Simulation summary

LiNiSn2 (Fm-3m)
functional: r2SCAN, from the Fermi surface
mean intraband plasma frequency: 6.17 eV

TiNb4Mo3 (P4/mmm)
functional: r2SCAN, from the Fermi surface
mean intraband plasma frequency: 6.22 eV

CdGeLi2 (Fm-3m)
functional: r2SCAN+rVV10, from the Fermi surface
mean intraband plasma frequency: 6.51 eV

CoIn4 (P4/mmm)
functional: r2SCAN+rVV10, from the Fermi surface
mean intraband plasma frequency: 5.04 eV

Ta3Nb7 (C2/m)
functional: r2SCAN, from the Fermi surface
mean intraband plasma frequency: 7.16 eV

Ge2Hf (P6222)
functional: r2SCAN, from the Fermi surface
mean intraband plasma frequency: 5.28 eV

AsBr6HgRb2 (Fm-3m)
functional: r2SCAN+rVV10, from the Fermi surface
mean intraband plasma frequency: 2.80 eV

rock-salt NTi
functional: r2SCAN, from the Fermi surface
mean intraband plasma frequency: 7.86 eV
measured: plasma energy = 7 eV

Si4Sr3 (C2/c)
functional: r2SCAN, from the Fermi surface
mean intraband plasma frequency: 2.36 eV

NaSe4Ta2 (Imm2)
functional: r2SCAN, from the Fermi surface
mean intraband plasma frequency: 2.28 eV

AgAuCd2 (Fm-3m)
functional: r2SCAN, from the Fermi surface
mean intraband plasma frequency: 8.75 eV

Y3TaN4 (Cmmm)
functional: r2SCAN, from the Fermi surface
mean intraband plasma frequency: 5.10 eV

LiPb4Pt (I4/mcm)
functional: r2SCAN, from the Fermi surface
mean intraband plasma frequency: 4.66 eV

Li2Pt2Sn (P-1)
functional: r2SCAN+rVV10, from the Fermi surface
mean intraband plasma frequency: 4.02 eV

FeB-type MnB (Pnma)
functional: r2SCAN, from the Fermi surface
mean intraband plasma frequency: 2.77 eV

BaPt (P63/mmc)
functional: r2SCAN, from the Fermi surface
mean intraband plasma frequency: 2.36 eV

Cu3Ge (Pm-3m)
functional: r2SCAN, from the Fermi surface
mean intraband plasma frequency: 8.53 eV

BrMo3S3 (R-3)
functional: r2SCAN+rVV10, from the Fermi surface
mean intraband plasma frequency: 1.61 eV

AuMgZn (Pnma)
functional: r2SCAN, from the Fermi surface
mean intraband plasma frequency: 7.06 eV

MoRe3 (Fm-3m)
functional: r2SCAN, from the Fermi surface
mean intraband plasma frequency: 10.10 eV

Cu2SnTe2Se (Imm2)
functional: r2SCAN+rVV10, from the Fermi surface
mean intraband plasma frequency: 1.38 eV

AsTe5Zr4 (C2/m)
functional: r2SCAN+rVV10, from the Fermi surface
mean intraband plasma frequency: 2.33 eV

SrRh2 (Fd-3m)
functional: r2SCAN, from the Fermi surface
mean intraband plasma frequency: 4.38 eV

W6Ni7 (R-3m)
functional: r2SCAN, from the Fermi surface
mean intraband plasma frequency: 2.62 eV